First-principles data

At the HSEsol level, the Li-F pair (LiZn–FO) in indium gallium zinc oxide InGaZnO4 (P2/m, monoclinic) (cation-ordered phase, lowest-total-energy configuration at each defect charge) (remark: the supercell may bias an open shell's anisotropy; not checked against measurements) shows a slope of the formation energy with tensile biaxial strain in the (001) plane (charge +1, Fermi level at the valence band top) of -19 meV/% and a slope of the formation energy with tensile strain under uniaxial stress along [100] (charge +1, Fermi level at the valence band top) of -12 meV/%.
At the PBE0-D3(BJ)/SMD//B3LYP-D4 with 12 explicit outer waters level, the aqueous half-reaction [Mn(NH3)4(H2O)2]³⁺ + e⁻ ⇌ [Mn(NH3)4(H2O)2]²⁺ (remark: the method's mean absolute error on like measurements is 0.19 V) shows a standard reduction potential vs SHE of 0.92 V.
At the DFT (r2SCAN) level, polar orthorhombic (Pca21) Hf0.5Zr0.5O2 with Zn on 6.25% of the cation sites and compensating vacancies on 3.12% of the O sites (stress-free, one quasi-random Hf15Zr15Zn2O62 cell, uniform polarization reversal with the polar and spacer layers swapping roles) (remark: not checked against measurements) shows a switching barrier of 48.8 meV per formula unit, an energy of the reversed state relative to the start, with the dopants left in place of 36.0 meV per formula unit and a spontaneous polarization (half the charge switched along c) of 43.0 μC/cm².
At the ωB97M-V/C-PCM//B3LYP-D4 level, the conversion of H2O2 and SiH2(GeH3)2 to H2O and SiH2(GeH3)(OGeH3) in an aqueous medium (un-ionized molecules at 1 M in pure water, without explicit solvation) (remark: checked against only a few measurements) shows a Gibbs energy of reaction at 25 °C of -415.4 kJ/mol.
At the CCSD(T)//ωB97X-D3(BJ) level, the gas-phase dissociation FeMe2 → FeMe + CH3 (remark: not checked against measurements; spin-contaminated) shows a bond dissociation energy at 0 K of 2.75 eV.
At the hybrid DFT (HSE06) level, the Zr-Ni compound Zr2Ni7 (C2/m, monoclinic) (crystal structure from r2SCAN, cell edges a, c, b in order of increasing length) shows a product ρλ of resistivity and mean free path (constant mean free path, from the conductivity's mean over directions) of 14.0 ×10⁻¹⁶ Ω m².
At the r2SCAN-D4//ωB97X-D3(BJ) level, the gas-phase silylation Ir(acac)(CO)2 + SiH2Cl2 → Ir(SiHCl2)(CO)2 + Hacac (Hacac: acetylacetone (enol), acac: acetylacetonate) (remark: not checked against measurements) shows a reaction enthalpy at 298 K of 114.7 kJ/mol.
At the PBEsol on HSE06 geometries level, the vacancy-F pair (VSi–FO) in sinoite (Si2N2O) (charge -1, spin 1, about C1 symmetry, nucleus: O with 2 Si at 1.62 to 1.63 Å, 5.27 Å from the atom with the most spin) shows an isotropic ¹⁷O hyperfine coupling a of -1.23 MHz, an axial ¹⁷O hyperfine coupling b (A∥ = a + 2b) of -1.13 MHz, a quadrupole coupling eQVzz/h of ¹⁷O of -5.00 MHz and a net spin on the atom (in its Voronoi cell) of 0.012 electrons.
At the r2SCAN ΔSCF on r2SCAN+rVV10 geometries level, a C atom (bonded to H and 2 C; C-C 1.38 to 1.39 Å; one of 2 alike) of intact adsorbed pyridine on bare AlN(10-10) (coverage 1.08 per nm²) (remark: not checked against measurements; less sure, as electrons probably drifted into a level that the hole pulls down) shows a core-level C 1s binding-energy shift (relative to C bonded to H and 2 C in gaseous pyridine, 1.39 and 1.39 Å from its heavy neighbours) of 0.22 eV and a final-state (screening) part of the C 1s shift (relative to C bonded to H and 2 C in gaseous pyridine, 1.39 and 1.39 Å from its heavy neighbours) of -1.28 eV.
At the PBEsol on HSE06 geometries level, interstitial O in β-Si3N4 (P63/m) (charge -1, spin 1/2, about Cs symmetry, nucleus: N with 3 Si at 1.72 to 1.79 Å, 2.18 Å from the atom with the most spin) (remark: this charge is never the stable one) shows an isotropic ¹⁴N hyperfine coupling a of 7.67 MHz, an axial ¹⁴N hyperfine coupling b (A∥ = a + 2b) of 12.3 MHz, a quadrupole coupling eQVzz/h of ¹⁴N of -0.92 MHz and a net spin on the atom (in its Voronoi cell) of 0.220 electrons.
At the r2SCAN with a full core hole level, an O atom (neighbours In at 2.08 Å (which has 5 O), In at 2.17 Å (5 O), In at 2.31 Å (6 O), In at 2.42 Å (6 O); 2.47 Å from the defect) at an O vacancy (charge +2; the missing O was bonded to 4 In; nearest metals In at 2.3 Å, In at 2.4 Å, In at 2.4 Å, In at 2.8 Å and In at 3.4 Å) in amorphous In-Ga-Zn oxide (In:Ga:Zn = 10:1:1) (1 eV broadening, energy scale calibrated to ZnO's measured peak) (remark: not checked against measurements; a learned potential made the glass) shows a peak cross-section of the O K-edge absorption (1st of 4 peaks) of 0.89 Mb, a peak cross-section of the O K-edge absorption (2nd of 4 peaks) of 0.69 Mb, a peak cross-section of the O K-edge absorption (3rd of 4 peaks) of 0.59 Mb and a peak cross-section of the O K-edge absorption (4th of 4 peaks) of 0.46 Mb.
At the transition-state theory on r2SCAN+rVV10 level, the reaction O-Hf(NEtMe)3* → O-HfH(NEtMe)2* + MeN=CHMe (β-hydride elimination; following O-H* + Hf(NEtMe)4 → O-Hf(NEtMe)3* + HNEtMe; the grafted Hf is bonded to one O and one OH of the surface) on α-cristobalite SiO2(101) surface with a single-silanol density of 4.9 nm⁻² (1.63 nm² surface cell) (remark: not checked against measurements; the products lie above the transition state; the saddle may be that of another motion) shows a log10 of the rate constant of crossing the barrier in s⁻¹ (100 °C) of -8.2, a log10 of the rate constant of crossing the barrier in s⁻¹ (200 °C) of -3.7, a log10 of the rate constant of crossing the barrier in s⁻¹ (300 °C) of -0.8 and a log10 of the rate constant of crossing the barrier in s⁻¹ (400 °C) of 1.2.
According to DFT (r2SCAN), tetragonal (P42/nmc) ZrO2 with Ce on 6.25% of the cation sites (clamped to the polar phase's (001) plane at -2% biaxial strain, in its own lowest orientation, one quasi-random Zr30Ce2O64 cell) (remark: not checked against measurements) has a mean optical permittivity of 5.23.
According to scalar-relativistic r2SCAN, the Si + Rb system (two neutral atoms in free space) (lowest-lying state found, unrestricted orbitals) has an expectation value of S² (0.5 Å apart) of 3.76, an expectation value of S² (0.6 Å apart) of 8.75, an expectation value of S² (0.7 Å apart) of 3.76, an expectation value of S² (0.8 Å apart) of 3.77, an expectation value of S² (0.9 Å apart) of 3.77 and an expectation value of S² (1 Å apart) of 3.78.
At the transition-state theory with Eckart tunneling on ωB97M-V//ωB97X-D3(BJ) level, the gas-phase abstraction PtCl2(CO)2 + CH3 → PtCl(CO)2 + CH3Cl (remark: not checked against measurements; strong spin-orbit coupling is left out) shows a log10 of the rate constant in cm³ molecule⁻¹ s⁻¹ (100 °C, high-pressure limit) of -19.3, a log10 of the rate constant in cm³ molecule⁻¹ s⁻¹ (200 °C, high-pressure limit) of -17.8, a log10 of the rate constant in cm³ molecule⁻¹ s⁻¹ (300 °C, high-pressure limit) of -16.8 and a log10 of the rate constant in cm³ molecule⁻¹ s⁻¹ (400 °C, high-pressure limit) of -16.1.
At the PBE0-D3(BJ)//ωB97X-D3(BJ) level, gaseous PtCl4 (name: platinum tetrachloride) (remark: the singlet is spin-contaminated, so the true gap is probably about twice this) shows an electronic energy of the singlet relative to the triplet of 0.09 eV.
According to LAK on r2SCAN geometries, a Ga atom (bonded to 4 O; 2.54 Å from the defect) at interstitial H (charge +1; as a hydroxyl; nearest metals Zn at 2.2 Å, Ga at 2.5 Å, In at 2.7 Å, In at 2.7 Å and In at 2.7 Å) in amorphous In-Ga-Zn oxide (In:Ga:Zn = 5:1:3) (remark: such values missed their lab check; a learned potential made the glass; the structure isn't a minimum in HSE06) has a quadrupole coupling C_Q of ⁷¹Ga of 23.0 MHz.
At the B3LYP-D4/C-PCM level, the first transition state in the aqueous cleavage of the Si-C bond of SiF3-CH3 (a cluster model of a low-k organosilicate) by water (4 further explicit waters, in pure water, associative path; at this point: Si-O forms) shows a Si-C distance (bond to the leaving group) of 1.840 Å, a magnitude of the imaginary frequency of 102 cm-1, a Si-O distance (forming bond) of 2.195 Å and an angle between the forming bond and the bond to the leaving group of 87 degrees.
According to HSE06 on r2SCAN+rVV10 geometries, a free-standing (100) film of 6 cation layers cut from polar orthorhombic (Pca21) HfO2 (polar axis c, with 4 H2O taken up on each face per 25 Å² cell) (remark: not checked against measurements; some molecules are loosely bound and turn easily; sensitive to the arrangement of H; the k-mesh can miss a band edge) has an ionisation energy (mean of both faces) of 6.51 eV, an electron affinity (mean of both faces) of 0.98 eV and a theoretical band gap (counting any surface states) of 5.53 eV.
According to rev-vdW-DF2, Ru(EtCp)2 adsorbed on bare RuO2(110) (undissociated, 0.85 molecules/nm²) (remark: the same calculation in r2SCAN+rVV10 missed its lab check) has an adsorption energy (negative if bound) of -1.61 eV.
According to RPBE//r2SCAN+rVV10, the etch step (*Si)SiF3 + HCl(g) → *SiH + SiClF3(g) (HCl breaking the last Si-Si back bond) on Si(111), with one H on each top Si atom (1.15 nm² cell) (remark: not checked against measurements) has an adsorption energy before reaction (negative if bound) of 0.04 eV, a reaction energy (from the separated reactants to the separated products) of -0.80 eV, a reaction energy (from the separated reactants to the adsorbed products, before desorption) of -0.70 eV and a desorption energy of the gaseous product of -0.10 eV.
According to RPBE ΔSCF on r2SCAN+rVV10 geometries, a surface Ni atom (bonded to 4 Si, and to Cl of the adsorbate; 0.2 Å above the adsorbate-free surface's top heavy atom) beside reacted TaCl5 (split into Cl3Ta (on Ni and Si) and 2 × Cl (on Si)) on bare NiSi(010), in the setting Pnma, whose b is the shortest axis (coverage 0.89 per nm²) (remark: its lab check passed, but had no case like this; the thin slab distorts; the surface is metastable, as it has a lower form; other products may be lower) has a core-level Ni 2p3/2 binding-energy shift (relative to the substrate's own line) of -0.83 eV.
At the rev-vdW-DF2//r2SCAN+rVV10 level, the reaction O-H* + (O)2TiCl2* → (O)3TiCl* + HCl (later ligand exchange; following O-H* + TiCl4 → O-TiCl3* + HCl and then O-H* + O-TiCl3* → (O)2TiCl2* + HCl; the grafted Ti is bonded to two O of the surface) on hydroxylated anatase TiO2(001) with 4.7 terminal OH/nm² (1.28 nm² surface cell) (remark: r2SCAN+rVV10 missed its lab check on barriers; may be largely strain) shows an activation barrier of 1.04 eV and a reverse barrier (from an intermediate) of 0.47 eV.
At the a collision-limit estimate on PBE0-D3(BJ) level, the gas-phase reaction Ge(guan)2 → Ge(guan) + guan (guan: N,N'-diisopropyl-2-dimethylamidoguanidinato) (remark: not checked against measurements) shows a log10 of an upper bound on the high-pressure rate constant in s⁻¹ (200 °C) of -8.8, a log10 of an upper bound on the high-pressure rate constant in s⁻¹ (300 °C) of -3.5 and a log10 of an upper bound on the high-pressure rate constant in s⁻¹ (400 °C) of 0.2.
At the DFT (PBEsol) level, Ir (Fm-3m, cubic) (under (111)[1-10] shear, all other stress components relaxed) (remark: the same calculation in r2SCAN missed its lab check; in r2SCAN an instability sets in before the peak) shows an ideal shear strength (first peak of the true stress) of 23.1 GPa.
According to PBEsol on HSE06 geometries, a Na-on-Ga substitution (NaGa) in hexagonal GaN (charge 0, spin 1, about Cs symmetry, nucleus: N with 3 Ga at 1.87 to 1.88 Å and 1 Na at 2.18 Å, 3.64 Å from the atom with the most spin) has an isotropic ¹⁴N hyperfine coupling a of 2.15 MHz, an axial ¹⁴N hyperfine coupling b (A∥ = a + 2b) of 3.15 MHz, a quadrupole coupling eQVzz/h of ¹⁴N of -1.48 MHz and a net spin on the atom (in its Voronoi cell) of 0.141 electrons.
According to DD-PBE0 on HSE06 geometries, a N-on-O substitution (NO) in corundum (Al2O3) (charge 0, spin 1/2, about C2 symmetry, nucleus: O with 4 Al at 1.86 to 1.97 Å, 2.87 Å from the atom with the most spin, mean of 2 alike) has an isotropic ¹⁷O hyperfine coupling a of -3.63 MHz, an axial ¹⁷O hyperfine coupling b (A∥ = a + 2b) of -2.29 MHz, a quadrupole coupling eQVzz/h of ¹⁷O of 2.38 MHz and a net spin on the atom (in its Voronoi cell) of 0.011 electrons.
According to PBE0-D3(BJ)//ωB97X-D3(BJ), the gas-phase dissociation GaMe(iBu) → GaMe + iBu (remark: not checked against measurements) has a bond dissociation energy at 0 K of 1.32 eV.
According to G₀W₀@r2SCAN + r2SCAN relaxation energies, Zn at an interstitial site (Zn_i) in cuprite Cu2O (remark: a lower state may be missing; the guest may have taken a host atom's site; spin-orbit coupling matters here, and is left out; not converged with the cell's size; not checked against measurements) has a transition level above valence band (+2/+1) of 0.34 eV.
According to HSE06+D3(BJ), an O dangling bond (backed by two Hf) with F in place of the O near the interface of amorphous HfO2 on monolayer WSe2 (1.5 angstroms inside the HfO2 (amorphous) from interface 1) (remark: one site in one model; shallow levels aren't counted) has a stable charge across the gap of monolayer WSe2 of 0.00 e.
According to HSE06 on r2SCAN+rVV10 geometries, Gd-doped polar orthorhombic ZrO2 (Pca2₁) with Gd on 6.25% of cation sites and charge-compensating vacancies on 1.56% of O sites (epitaxially strained to the (111) plane of the polar phase at -1% biaxial strain, in its own lowest-energy orientation, single Zr30Gd2O63 SQS) (remark: not checked against measurements) has an energy relative to the polar Pca21 film of -0.7 meV per formula unit.
According to r2SCAN + T-matrix and Boltzmann transport, an As-on-O substitution (AsO) in rock-salt MgO (neutral charge state with 1 unpaired electron) (remark: this method missed its lab check; leaves out scattering by the defect's spin or reorientation) has a lattice thermal conductivity at 300 K (1e17 defects/cm³) of 53.7 W/(m K), a lattice thermal conductivity at 300 K (1e18 defects/cm³) of 53.2 W/(m K), a lattice thermal conductivity at 300 K (1e19 defects/cm³) of 49.0 W/(m K), a lattice thermal conductivity at 300 K (1e20 defects/cm³) of 32.7 W/(m K) and a lattice thermal conductivity at 300 K (1e21 defects/cm³) of 12.5 W/(m K).